Formula & Space group & System & Method & Remark & Result \\
\hline
ordered Hg0.25Zn0.75S & No. 115 & neutral V_Hg center, under +1.2% of biaxial strain in the (001) plane (on the ordered crystal's own axes), 32-atom cell & DFT-PBEsol & - & average outward displacement of the defect's nearest neighbors -0.180 angstrom; max. displacement of host atoms 0.181 angstrom \\
Nb5Te4 & I4/m & (001) surface, 3.6 Å film & PET-MAD-S 1.6 (machine-learned potential) & - & E_surf 1.18 J/m2 \\
WMoTe4 & Pmma & sheet, 2 layers & vdW-DF2 & - & calculated band gap 0.69 eV \\
LiAgF2 & No. 31 & (100) facet, 9.4 Å film & WC & - & E_vac − E_CBM 4.89 eV \\
VCoNiSi3 & No. 160 & - & DFT-PBEsol & - & G_Hill 96.49 GPa; Young's modulus (Voigt–Reuss–Hill average) 248.7 GPa; elastic stiffness coefficient c11 339.8 GPa; elastic stiffness coefficient c12 135.5 GPa; elastic stiffness coefficient c13 115.7 GPa \\
Sr2NF & No. 166 & - & PET-MAD-S 1.6 (machine-learned potential) & without LO-TO splitting & top zone-centre optical mode 428 cm^-1 \\
Ga3Al3N5P & No. 156 & neutral P_N center (site 1 of 5), 36-atom cell, from the pure elements & DFT (LDA) & doubtful: it includes the strain energy of another functional's geometry & defect formation enthalpy ΔHf 2.77 eV \\
TiSiO4 & No. 4 & N_O center (site 3 of 4), 4.17% N & DFT-PBEsol & - & cell parameter a 5.603 angstrom; b lattice parameter 9.141 angstrom; unit cell dimension c 5.600 angstrom; average of the 2 shortest interatomic distances from the doping site 1.787 angstrom; volumetric strain based on volume per atom 0.595 % \\
AlNbO4 & Cmmm & - & MACE-MPA-0 (machine-learned potential) & - & cell volume per atom 10.7 A^3/atom \\
CsYCdTe2Se & Cmcm & - & DFT-PBE & - & hole conductivity effective mass (directional harmonic mean) 0.412 m_0; mixing energy relative to CsYCdSe3 and CsYCdTe3 in the Cmcm structure 4.566 meV/atom \\
tetragonal LiBO2 & - & (110) facet, 8.9 Å film & DFT-PBE & - & ionization energy 6.51 eV \\
TeSe8 & P1 & - & DFT-PBE & - & mean Se–neighbor distance (2 nearest neighbors) 2.438 angstrom \\